Simulation summary

amorphous InGaZnO4 of low density (5.53 g/cm³), In atom (bonded to 6 O; 3.78 Å from the defect) at interstitial H (charge -1; as H on metal; nearest metals Ga at 1.6 Å, In at 2.5 Å, In at 2.5 Å, Zn at 2.6 Å and Ga at 2.6 Å)
functional: r2SCAN
remark: not checked against measurements; a learned potential made the glass; usually not the lowest form at this charge; without the cell's charged background, about 0.2 eV higher per unit of positive charge; with the core hole its sign may differ
initial-state In 1s core-level binding energy shift relative to the In average in the defect-free film: 0.18 eV
In 1s binding energy shift in the initial-state approximation, relative to the same atom without the defect: 0.00 eV

amorphous SiO$_{2}$ film surface carrying 4.1 fluorine atoms per nm², reaction Si* + F* + H(Me2amd)(g) → Si(Me2amd)* + HF(g) (Me2amd = N,N'-dimethylacetamidinate) at a top Si atom (originally bonded to 3 O and 1 F), surface unit cell of 1.45 nm²
functional: rev-vdW-DF2//r2SCAN+rVV10
remark: not checked against measurements; a state may be metastable; one patch of a glass that a learned potential made
reaction energy ΔE for taking up the ligand: 0.45 eV